First-principles data

TiWRu3Co3 (space group P-4m2) was studied in MACE-MPA-0 (machine-learned potential), where its formation enthalpy equals -0.17 eV/atom.
Within r²SCAN+rVV10, LaNi (space group P63/mmc) is found to have a formation enthalpy of -0.23 eV/atom. Experiment gives LaNi (Cmcm) a formation enthalpy of -49.6 kJ/mol (298 K, high temperature calorimetry).
Within PBEsol, UCd2P2O10 (space group C2/m) is found to have a formation enthalpy of -2.25 eV/atom.
zinc-blende CaAs was studied in r²SCAN+D3(BJ) (remark: doubtful: it includes the strain energy of another functional's geometry), where its formation enthalpy equals -0.35 eV/atom.
ZrTa2Ti3Sn3 (space group Amm2) was studied in PBEsol, where its formation enthalpy equals -0.23 eV/atom.
Within PBEsol, HgCd3S3Te (space group R3m) is found to have a formation enthalpy of -0.45 eV/atom.
Within HSE06, HgV2O6 (space group Amm2) is found to have a formation enthalpy of -1.89 eV/atom.
Within MACE-MPA-0 (machine-learned potential), LiMgAu8Zn2Ga4 (space group I4/mmm) is found to have a formation enthalpy of -0.27 eV/atom.
Hg3Mg5S7Se (space group P3m1) was studied in PET-MAD-S 1.6 (machine-learned potential), where its formation enthalpy equals -1.10 eV/atom.
Mn2Fe3Ga3 (space group Pmmm) was studied in r2SCAN, where its formation enthalpy equals -0.15 eV/atom.
Within LDA, TiMo3As8 (space group Pm) (remark: doubtful: it includes the strain energy of another functional's geometry) is found to have a formation enthalpy of -0.26 eV/atom.
Within r2SCAN, LiAgHgSiSe4 (space group Pc) (remark: doubtful: it includes the strain energy of another functional's geometry) is found to have a formation enthalpy of -0.58 eV/atom.
GeSi4C (space group P3m1) was studied in BEEF-vdW, where its formation enthalpy equals 0.37 eV/atom.
Within PET-MAD-S 1.6 (machine-learned potential), Na2LaYSe4 (space group P2/m) is found to have a formation enthalpy of -2.02 eV/atom.
KBiSn2O6 (space group R3) was studied in MACE-MPA-0 (machine-learned potential), where its formation enthalpy equals -1.68 eV/atom.
Ca2ScCu4Ge3 (space group P-4m2) was studied in SCAN (remark: doubtful: it includes the strain energy of another functional's geometry), where its formation enthalpy equals -0.45 eV/atom.
Within LDA, VSn2Pt2S10 (space group P-3m1) (remark: doubtful: it includes the strain energy of another functional's geometry) is found to have a formation enthalpy of -0.57 eV/atom.
Within MACE-MPA-0 (machine-learned potential), CrRh2Sn (space group I4/mmm) is found to have a formation enthalpy of -0.31 eV/atom.
Within PBEsol, SnGa4S7 (space group Pc) is found to have a formation enthalpy of -0.67 eV/atom.
SrAg2F8 (space group I422) was studied in r2SCAN, where its formation enthalpy equals -2.06 eV/atom.
Within HSE06, Lu4AsP3 (space group Pm-3m) (remark: doubtful: it includes the strain energy of another functional's geometry) is found to have a formation enthalpy of -1.73 eV/atom.
SrCd2P2 (space group P-3m1) was studied in r2SCAN, where its formation enthalpy equals -0.74 eV/atom.
Ti6AgAu (space group Pm-3) was studied in PBEsol, where its formation enthalpy equals -0.22 eV/atom.
Cs3RhClF5 (space group Cm) was studied in vdW-DF-cx, where its formation enthalpy equals -2.45 eV/atom.
Within OFR2, WSi (space group P213) is found to have a formation enthalpy of -0.16 eV/atom.
SrCaIn2Al2Te8 (space group P422) was studied in HSE06, where its formation enthalpy equals -0.92 eV/atom.
Within MACE-MPA-0 (machine-learned potential), CaPtO3 (space group P63/mmc) is found to have a formation enthalpy of -1.46 eV/atom.
Ni5Si (space group P-62m) was studied in r2SCAN, where its formation enthalpy equals -0.25 eV/atom.
Within HSE06, CaZnO2 (space group Pmmn) is found to have a formation enthalpy of -2.19 eV/atom.
Cs3RhH6 (space group Fm-3m) was studied in HSE06, where its formation enthalpy equals -0.38 eV/atom.
Within HSE06, Ti3Ni2Al (space group P4/mmm) is found to have a formation enthalpy of -0.33 eV/atom.
Within MACE-MPA-0 (machine-learned potential), TaNbPd4 (space group Cmmm) is found to have a formation enthalpy of -0.44 eV/atom.